r2SCAN+rVV10 run on CF2 adsorbed on α-quartz SiO2(10-10) with 7.6 vicinal silanols per nm², coverage 0.76 per nm², intact (remark: at best metastable, as a reacted form is lower in r2SCAN+rVV10) finished: min. d(C–H), adsorbate C to surface H = 1.77 Å, largest change in C–F bond distance upon adsorption = -0.011 Å